Computed values

r²SCAN predicts that a substitutional C impurity at the O site in monoclinic HfO2 [P21/c, monoclinic] (most stable configuration of each charge state) (remark: the supercell may bias an open shell's anisotropy; not checked against measurements) has a rate of change of the formation energy with equibiaxial tensile strain in (001), charge +3, Fermi level at the top of the valence band of -51 meV/% and a ∂E_form/∂ε for [100] uniaxial loading with free lateral relaxation, tensile strain positive, charge +3, Fermi energy at the VBM of 59 meV/%.

ωB97M-V/SMD//B3LYP-D4 with 12 explicit outer waters gives the acid dissociation [Mg(HO2)(H2O)5]⁺ ⇌ [Mg(HO2)(OH)(H2O)4] + H⁺ in water (ligand, in any protonation state: peroxide) (remark: this method missed its lab check; the method's mean absolute error on like measurements is 1.6 log units) a pKa (25 °C) of 11.0 and a standard reaction Gibbs energy at 25 °C of 62.6 kJ mol⁻¹.

HSE06-D3(BJ)//r2SCAN+rVV10 predicts that the reaction Si3H8 → SiH(SiH3)2* + H* (opening one of the surface's Si-Si bonds) on H/Si(100)-(2×1) at one H per dimer atom (1.18 nm² periodic slab model) (remark: r2SCAN+rVV10 missed its lab check on barriers) has a transition-state energy relative to the adsorbed state of 2.28 eV and a ΔE_TS (vs. separated reactants) of 1.62 eV.

RPBE predicts that Σ3 (111)[1-10] STGB in fcc Cu (remark: the same calculation in r2SCAN missed its lab check; sensitive to the k-points) has a σ_GB (grain boundary energy) of 0.019 J/m².